Simulation summary

trigonal Cu₂HfP₂ (P3̄m1); DFT-PBE (remark: doubtful: it includes the strain energy of another functional's geometry); ΔH_f -0.61 eV atom⁻¹
Sb₂Se₂S, free-standing 2D crystal; MACE-MPA-0 (machine-learned potential); ΔH_f -0.24 eV atom⁻¹